Calculated properties

rev-vdW-DF2 run on reaction Ti(CH3CH(CH3)O)4* → Ti(CH3CH(CH3)O)3* + CH3CH(CH3)O* on Si-terminated C54-TiSi2(111) precovered with 2.8 CH3CH(CH3)O per nm², simulation cell of 1.82 nm² in the surface plane (remark: the surface itself rearranges; the search may have missed a lower arrangement of the layer) finished: Ti-O bond length in the transition state (breaking bond) = 3.52 Å, rigid-slab imaginary frequency at the first-order saddle point, given as a positive number = 98 cm^-1, net adsorbate charge at the transition state from Bader analysis = -0.54 e, zero-point energy contribution to the forward activation barrier = 0.05 eV